rock-salt yttrium mononitride (110) (5.1 Å thick) was studied in DFT-r2SCAN, where its surface energy equals 2.8 J/m2.

Within DFT-PBE, the (001) surface of Sr2CuO4 (I4/mmm) (12.1 Å film) (remark: doubtful) is found to have a density of states within about 0.2 eV of the Fermi level of 0.304 states/eV per atom.

Zn3STe2 (C222) was studied in PET-MAD-S 1.6 (machine-learned potential), where its formation energy equals -0.7 eV/atom.

1T-hafnium diselenide (P-3m1) was studied in PBE+D3(BJ), where its calculated band gap equals 0.2 eV. Measurements on it find a band gap of 1.1 eV.

PbBrI (R3m) was studied in rSCAN, where its calculated band gap equals 2.7 eV.

Within DFT-PBE, ordered Ga0.8Al0.2P (Imm2) is found to have a shear modulus (Hill average) of 50.29 GPa, a Young's modulus (Hill average) of 124.2 GPa, a Poisson's ratio (Hill average) of 0.235 and a Vickers hardness (empirical estimate) of 7.594 GPa.

Within DFT (LDA), the (100) surface of TiSi (titanium monosilicide) (Cmmm) (10.9 Å thick) (remark: doubtful: it includes the strain energy of another functional's geometry) is found to have a surface energy of 2.0 J/m2.

Within revTPSS, HfTiV2O8 (Pm) (remark: doubtful) is found to have an electron effective mass of 1.69 m_e.

Within DFT (LDA), the (010) surface of V2O5 (vanadia) (Pmmn) (5.8 Å thick) is found to have an electron affinity of 5.5 eV. As measured, V2O5 (Pmmn) has an electron affinity of 6.46 eV.

Within DFT-PBE, a neutral phosphorus-on-gallium antisite defect (P_Ga) (site 3 of 3) in AlGa3B2P6 (Pm) (24-atom supercell) (remark: doubtful) is found to have a net spin moment of the cell of 0.146 μB and a largest spin moment on one atom of 0.040 μB.

Substitutional silver on the magnesium site (Ag_Mg) in MgSc4CdAl2 (R-3m) (1 in every 4 substituted) was studied in DFT (LDA), where its lattice constant a equals 4.785 Å, its lattice constant c equals 23.46 Å, its mean distance from the doped site to its 8 nearest neighbours equals 2.891 Å and its change in volume per atom equals -0.438 %.

The (110) surface of AlSb (aluminum antimonide) (8.7 Å thick) was studied in TPSS, where its ionization potential equals 4.9 eV. In the lab, it shows an ionisation energy of 5.15 eV (single crystal, (110) face, photoelectric threshold).

Within HSE06+D3(BJ), the (11-20) surface of Ga2SiTe (P3m1) (6.2 Å film) is found to have an ionization potential of 5.3 eV.

A sheet of Sb2OS2 (P4/nmm) (2 layers) was studied in DFT (LDA) (remark: doubtful: the gap is so narrow that the bands may be crossed or inverted), where its calculated band gap equals 0.1 eV.

Within PBE+D3(BJ), a free-standing 2D crystal of VSnS4 (P2/m) (2-layer slab) is found to have a mean distance to the nearest neighbour of 2.390 Å, a height between the outermost atoms of 8.421 Å and a mean spacing of the layers of 5.505 Å.

The (001) surface of OsSe2 (Pa-3) (5.9 Å film) was studied in DFT-PBEsol, where its mean distance to the nearest neighbour equals 2.395 Å, its distance between the film's outermost nuclei equals 4.411 Å and its shortest distance between two atoms equals 2.384 Å.